Simulation summary

1. 4H-SiC (P63mc), F on C's site next to Ti on Si's site, 4H polytype, charge 0, spin 1/2, on the hexagonal site of Si and the quasi-cubic site of C, about Cs symmetry, nucleus: Si with 3 C at 1.86 to 1.93 Å, 2.88 Å from the atom with the most spin, mean of 2 alike: r²SCAN on HSE06 geometries (remark: the isotropic part lacks core polarization) isotropic ²⁹Si hyperfine coupling a -94.1 MHz, axial ²⁹Si hyperfine coupling b (A∥ = a + 2b) -14.0 MHz